Calculated properties

We ran PBEsol on monoclinic Ca6SSe5 (C2/m) and found that its volume is 24.8 Å³/atom.
When orthorhombic WPd2 (Immm) (+2% biaxial strain in the (001) plane) is calculated with PBEsol, the volume is 15.0 Å³/atom.